Calculated properties

near-interface oxygen vacancy in a-SiO2/a-InGaZnO4, a-InGaZnO4 side, 0.7 Å from interface 2, local coordination 1 In + 1 Si + 1 Zn
functional: TASK
remark: one site in one model; shallow levels aren't counted; a lower structure may be missing
thermodynamically stable charge state for all Fermi levels in the gap of amorphous InGaZnO4: 2 e